r2SCAN meta-GGA run on RbKSrCr2O8 [R3m], ε_biax = +1.5% in the (0001) plane finished: strain energy = 1.675 meV atom⁻¹, average in-plane stress (tensile positive) = 1.133 GPa